YTa3N6 (Ia-3) by r²SCAN => magnetization M 0.00 μB per atom
GeIrO3 (Pm) by r²SCAN => average volume per atom 10.3 Å³ per atom
Ti3MoFe4 (Im-3m, No. 229) by r²SCAN => shear elastic modulus 69 GPa, E-modulus 175 GPa
V11Mn8Al5 (C2/m, No. 12) by r²SCAN => crystal density 5.75 g/cm^3, E_coh per atom 4.24 eV atom⁻¹, DOS at the Fermi level 0.47 per eV per atom